DFT results

crystal  case  theory  remark  result
bare TiN(100)  reaction RuO4 → RuO3* + O* at a full inhibitor layer of hexanethiol (bound by HexSH → C6H13S* + ½ H2; 5.6 per nm²), 1.78 nm² cell  r²SCAN+rVV10  not checked against measurements; other bonds change too; the inhibitors move aside, over an unknown barrier  reaction energy (from the separated reactants to the adsorbed products) -3.94 eV
clean (110) facet of W  reaction [C4H9S]* + W(CO)6 → [C4H9S]W(CO)5* + CO at a full inhibitor layer of butanethiol (bound by BuSH → C4H9S* + ½ H2; 6.1 per nm²), surface cell area 1.48 nm²  optB88-vdW//r²SCAN+rVV10  not checked against measurements; other bonds change too  reaction energy (from the separated reactants to the separated products) 2.33 eV
clean (100) facet of Cu  reaction Ru(tmm)(CO)3 → C7H5O3Ru* + H* (by C-H scission; Ru(tmm)(CO)3 = tricarbonyl(trimethylenemethane)ruthenium), surface cell area 1.01 nm²  RPBE//r²SCAN+rVV10  not checked against measurements  reaction energy (from the separated reactants to the adsorbed products) 1.97 eV
clean (110) facet of Mo  reaction AlCl3 → AlCl* + Cl* + Cl*, surface cell area 1.12 nm²  optB88-vdW//r²SCAN+rVV10  not checked against measurements  reaction energy (from the separated reactants to the adsorbed products) -3.43 eV
amorphous SiO2 with 4.1 OH per nm²  reaction O-[C3H9Si]* + Co(iPr-amd)2 → O-Co(iPr-amd)* + [C3H9Si]iPr-amd (Co(iPr-amd)2 = bis(N,N'-diisopropylacetamidinato)cobalt) at a full inhibitor layer of (dimethylamino)trimethylsilane (bound by SiMe3(NMe2) + H* → SiC3H9* + C2H7N; 2.8 per nm²), less one molecule per cell,, 1.45 nm² cell  r²SCAN+rVV10  not checked against measurements; one patch of a glass that a learned potential made; the slab has a lower form  reaction energy (from the separated reactants to the adsorbed products) 1.63 eV
amorphous HfO2 with 6.7 OH/nm²  reaction SiH3Cl → SiH3* + Cl*, surface cell area 1.19 nm²  rev-vdW-DF2//r²SCAN+rVV10  not checked against measurements; one patch of a glass that a learned potential made; other bonds change too  reaction energy (from the separated reactants to the adsorbed products) -1.25 eV
amorphous MoO3 with 4.1 OH per nm² (a model of molybdenum's native oxide)  reaction [C2H3O2]* + MoO2Cl2 → Cl* + [C2H3O2]MoO2Cl* at a full inhibitor layer of acetic acid (bound by AcOH + OH* → C2H3O2* + H2O; 4.1 per nm²), 1.46 nm² cell  rev-vdW-DF2//r²SCAN+rVV10  not checked against measurements; one patch of a glass that a learned potential made; the reference layer relaxed to a lower form  reaction energy (from the separated reactants to the adsorbed products) -0.65 eV
pristine Ge(100) with tilted dimers in a p(2×2) arrangement  reaction PH2(tBu) → PH(tBu)* + H* (PH2(tBu) = (tert-butyl)phosphine), surface cell area 1.28 nm²  rev-vdW-DF2//r²SCAN+rVV10  not checked against measurements  reaction energy (from the separated reactants to the adsorbed products) -1.35 eV
wz-CoO(0001) with 5.7 bridging OH nm⁻², as a model of the native oxide on cobalt  reaction C4H9O3P* + H* + H2O → BuPO3H2 + OH* at a full inhibitor layer of butylphosphonic acid (bound by BuPO3H2 → PC4H10O3* + H*; 2.8 per nm²), surface cell area 1.40 nm²  HSE06-D3(BJ)//r²SCAN+rVV10  r2SCAN+rVV10 missed its lab check on layers' densities and losses; other bonds change too  reaction energy (from the separated reactants to the separated products) 2.12 eV
clean (0001) facet of Ru  reaction [C4H6O2]H* + RuO4 → [C4H6O2]ORuO2(OH)* at a full inhibitor layer of butanoic acid (bound by nPrCOOH → C4H7O2* + ½ H2; 6.3 per nm²), less one molecule per cell,, surface cell area 1.57 nm²  rev-vdW-DF2//r²SCAN+rVV10  not checked against measurements  reaction energy (from the separated reactants to the adsorbed products) -0.90 eV
CoSi2(111) terminating in a Si-Co-Si sandwich layer, without adsorbates  reaction C5H14NSi* → CH3* + C4H11NSi* at a full inhibitor layer of (dimethylamino)trimethylsilane (bound by SiMe3(NMe2) → SiC5H14N* + H*; 2.7 per nm²), surface cell area 1.10 nm²  RPBE//r²SCAN+rVV10  r2SCAN+rVV10 missed its lab check on layers' densities and losses; the products may lie far above their lowest places  reaction energy (to the adsorbed products) 0.98 eV
disordered RuO2 adlayer on Ru(0001) with surface OH coverage of 3.8 per nm² (model of native RuOx on Ru)  reaction Ru(tmm)(CO)3 → Ru(tmm)(CO)2* + CO (Ru(tmm)(CO)3 = tricarbonyl(trimethylenemethane)ruthenium) at a full inhibitor layer of 3-hexyne (bound by hexyne → C6H10*; 0.6 per nm²), surface cell area 1.57 nm²  rev-vdW-DF2//r²SCAN+rVV10  not checked against measurements; its electronic state is in doubt; one patch of a glass that a learned potential made  reaction energy (from the separated reactants to the separated products) 0.52 eV